DFT results

When a pair made of silicon replacing aluminum and a vacancy on the aluminum sublattice in 2H-AlN (charge +1, spin 3/2, about C1 symmetry, nucleus: Al with 4 N at 1.87 to 1.89 Å, 1.87 Å from the atom with the most spin) is calculated with HSE06 (remark: the ground state is unsure; the isotropic part lacks core polarization), the a$_{iso}$(²⁷Al) is -9.68 MHz and the ²⁷Al dipolar hyperfine coupling b (A$_∥$ = a$_{iso}$ + 2b) is 0.39 MHz.